* linnaeite (Co₃S₄): r2SCAN-L (remark: in its own antiferromagnetic order) magnetic moment 0.0 μB/atom